We ran r2SCAN meta-GGA on Ca4MgPd5 intermetallic (P4/mmm) and found that its width of hyperbolic range is 0.00 eV and its mean interband ε2 from 800 to 2500 nm is 35.